Calculated properties

With DFT (PBEsol), we obtain for the yttrium scandium nitride YSc2N3 (P-3m1, no. 164) an E − E(P2/m ordering) of -18.41 meV atom⁻¹. With WC, we obtain for the Ta-Nb-W compound TaNbW2 (Pm, no. 6) (remark: doubtful: it includes the strain energy of another functional's geometry) an E − E(P2/m ordering) of -1.681 meV atom⁻¹. With PET-MAD-S 1.6 (machine-learned potential), we obtain for the hafnium tantalum niobium carbide Hf2TaNbC4 (Cmmm, no. 65) an E − E(P2/m ordering) of 14.51 meV atom⁻¹.